First-principles data

Crystal & Symmetry & System & Method & Remark & Result \\
\hline
amorphous Si3N4 with 4.3 NH2 and 4.3 NH per nm² & - & reaction N-H* + RuCp2 → N-Ru(C5H5)* + CpH (RuCp2 = bis(cyclopentadienyl)ruthenium) at a full inhibitor layer of acetylacetone (enol) (bound by Hacac + NH2* → C5H7O2* + NH3; 3.4 per nm²), less one molecule per cell,, 1.16 nm² cell & optB88-vdW//r2SCAN+rVV10 & not checked against measurements; its edge-sharing tetrahedra may be unusually reactive; one patch of a glass that a learned potential made; the slab has a lower form & saddle-point energy relative to the isolated reactants 2.55 eV; energy barrier with respect to the adsorbed state 3.45 eV; ΔE$_{TS}$, inhibited minus uninhibited surface, each at its best site 1.08 eV; reaction energy before product desorption, relative to the separated reactants 1.98 eV; energy of the separated products relative to the separated reactants 2.30 eV \\
a-InZnO (In:Zn = 1:5) & - & In atom (neighbours O at 2.09, 2.10, 2.11, 2.17 and 2.21 Å; nearest metal Zn at 2.93 Å; 4.61 Å from the defect) at interstitial H (charge 0; as H on metal; nearest metals Zn at 1.7 Å, Zn at 1.8 Å, Zn at 2.9 Å, Zn at 3.2 Å and Zn at 3.2 Å) & LAK on r2SCAN geometries & a learned potential made the glass; the isotropic part lacks core polarization; this form is never the stable one in HSE06 & a$_{iso}$(¹¹⁵In) -40.4 MHz; principal value of A(¹¹⁵In) with the smallest magnitude -36.8 MHz; ¹¹⁵In HFCC (intermediate-magnitude principal component) -41.8 MHz; ¹¹⁵In A-tensor principal value (largest by absolute value) -42.7 MHz \\
gaseous Ir(chd)⁺ & - & singlet, cation of: (1,3-cyclohexadiene)iridium & ωB97X-D3(BJ) & - & shortest centre–ligand Ir–C bond distance 2.060 Å; longest Ir(center)–C(ligand) distance 2.077 Å \\
amorphous In-Ga oxide (In:Ga = 1:5) & - & O atom (bonded to 1 In and 2 Ga; 3.73 Å from the defect) at interstitial H (charge +1; as a hydroxyl; nearest metals Ga at 2.3 Å, Ga at 2.6 Å, Ga at 2.6 Å, Ga at 2.7 Å and Ga at 2.9 Å) & HSE06 on r2SCAN geometries & such values missed their lab check; a learned potential made the glass & ¹⁷O quadrupole coupling C_Q (eQV_zz/h) 4.85 MHz \\
Ru(0001) (clean) vs. a-SiO$_2$ (4.1 OH nm⁻²) & - & initial uptake of tricarbonyl(trimethylenemethane)ruthenium after the inhibitor butanal (100 Pa; a full layer wherever it stays), at 10 Pa precursor & transition-state theory on rev-vdW-DF2//r2SCAN+rVV10 (no better than guessing on published processes) & this method missed its lab check on sticking probabilities; first steps on ideal surfaces, not a film's selectivity; one patch of a glass that a learned potential made; the limits are for a further step that takes 1 s or no time; the reference surface relaxed to a lower form; the slab has a lower form; this approach missed its lab check on selectivity; uptake on Ru(0001) may be too high & lower estimate of log10 of the relative uptake rate, Ru(0001) vs. SiO$_2$, at T = 250 °C -3.4; lower estimate of log10 of the relative uptake rate, Ru(0001) vs. SiO$_2$, at T = 350 °C -2.7; upper end of the range of log10(rate on Ru(0001) / rate on SiO$_2$) for uptake at 250 °C -1.0; upper end of the range of log10(rate on Ru(0001) / rate on SiO$_2$) for uptake at 350 °C 1.3 \\
dissociative electron attachment to gas-phase SiFCl$_2$Br yielding Br⁻ and SiFCl$_2$ & - & - & CCSD(T)//ωB97X-D3(BJ) & not checked against measurements & thermodynamic threshold energy at 0 K 0.78 eV \\
initially bare amorphous InGaZnO4, after adsorbing 12.0 H per nm² & - & reaction H(g) → H(surface), 1.16 nm² cell & HSE06//r2SCAN+rVV10 & not checked against measurements; a rebuilt layer, which a real surface needn't reach; one patch of a glass that a learned potential made & mean energy of reaction for building up this coverage from zero -2.66 eV \\
the gas-phase dissociation Al(Me-amd) → Al + Me-amd & - & Me-amd: N,N'-dimethylacetamidinato & r2SCAN-D4//ωB97X-D3(BJ) & not checked against measurements & bond dissociation energy D_0 4.17 eV \\
dangling bond of N3≡Ga• type near the SiO$_2$ interface with both polar faces of GaN & - & 0.7 Å into the GaN from interface 1, the Ga face, (0001), of GaN against SiO2, total charge 0, reaction: Ga• + H2 → Ga-H + H & r2SCAN+rVV10 & one path at one site in one model; the released atom ends up bonded, not free; not checked against measurements & ΔE$_{IS}$ vs. DB⁰ + H$_2$(g) -0.12 eV; energy of the transition state with respect to the neutral dangling bond plus free H$_2$ 0.70 eV; energy of the final state with respect to the neutral dangling bond plus free H$_2$ 0.49 eV; E(separated products) − E(separated reactants) 1.30 eV \\
CoSi & P213 & free-standing 1.1 nm thick (100) film, 20 atomic layers, both faces Co/Si-terminated and cut 1.32 Å above the next Co/Si layer & RPBE on rescaled r2SCAN geometries & functionals differ widely on its moments & highest atom-resolved magnetic moment 0.84 μ_B; min. on-site moment μ$_{min}$ (negative if antiparallel to μ$_{max}$) -0.81 μ_B; summed site magnetic moments Σm_i per 20-atom cell 0.24 μ_B \\
the reactant complex of the gas-phase oxidative addition Ru(C6H6) + SiH2Cl2 → RuH(SiHCl2)(C6H6) & - & triplet & ωB97M-V//ωB97X-D3(BJ) (ωB97X-V for some structures) & not checked against measurements & enthalpy relative to the separated reactants at 298 K -14.1 kJ mol⁻¹ \\
rutile (titanium dioxide) & - & defect pair of an oxygen vacancy and aluminum on the titanium site, charge 0, spin 1/2, about C1 symmetry, nucleus: Ti with 6 O at 1.91 to 2.01 Å, 3.54 Å from the atom with the most spin & HSE06 & - & atomic spin population (Voronoi partitioning) 0.020 electrons; s-projected spin magnetization within the atom's PAW sphere 0.001 electrons; l = 1 component of the spin population in the atom's PAW sphere 0.001 electrons; integrated d spin density inside the atomic PAW sphere 0.021 electrons \\